DFT results

Compound & Symmetry & System & Theory & Relative coherence contribution to the lattice thermal conductivity at 300 K (BTE, machine-learned potential) [%] & Four-phonon scattering fraction for heat-carrying phonons at 300 K (BTE, MLIP) [%] & Phonon MFP at 50% of cumulative κ_L at 300 K from the Boltzmann transport equation with an MLIP [nm] & κ_L along a at 300 K (MLIP, BTE) [W/m·K] & κ_L along b at 300 K (BTE, MLIP) [W/m·K] & Lattice thermal conductivity along the c axis at 300 K (BTE, MLIP) [W/m·K] \\
\hline
potassium beryllium phosphide (K₄BeP₂) & R3̄m & temperature: 300 & Boltzmann equation in PET-MAD, on a structure that the potential relaxed and DFT didn't & 11.98 & 12.8 & 11.9 & 1.43 & 1.43 & 1.42 \\